DFT results

At the ωB97X-D3(BJ) level, gaseous GeHMeCl2⁻ (doublet, anion of: dichloro(methyl)germane) shows a Hirshfeld spin population on the methyl ligand of 0.07 and an integrated spin density on each Cl atom (Hirshfeld partitioning) of 0.15.